compound & symmetry & case & method & remark & result \\
\hline
zinc-blende BAs & - & Fe$_{\mathrm{B}}$, each chemical potential set to the energy per atom of the pure element & r2SCAN with HSE06 band edges & not checked against measurements & midgap formation energy 2.73 eV; favoured charge state with the Fermi energy at the middle of the band gap 0.00 e \\
zinc-blende InP & F-43m & Mg on In's site, with the pure elements as reservoirs & rev-vdW-DF2 with HSE06 band edges & not checked against measurements & midgap formation energy -0.42 eV; favoured charge state with the Fermi energy at the middle of the band gap -1 e \\
2H-WSe2 & P63/mmc & B on W's site, with the pure elements as reservoirs & HSE06 hybrid DFT & a hybrid suits this metal reservoir poorly; not checked against measurements & midgap formation energy 4.89 eV; favoured charge state with the Fermi energy at the middle of the band gap -1 e; E$_{form}$ at the VBM (q = 0) 5.09 eV; E$_{form}$ at the VBM (q = -1) 5.65 eV; E$_{form}$ at the VBM (q = -2) 6.75 eV \\
GaAs & - & Rh$_{\mathrm{Ga}}$, each chemical potential set to the energy per atom of the pure element & r2SCAN with HSE06 band edges & not checked against measurements & midgap formation energy 1.91 eV; favoured charge state with the Fermi energy at the middle of the band gap 0.00 e \\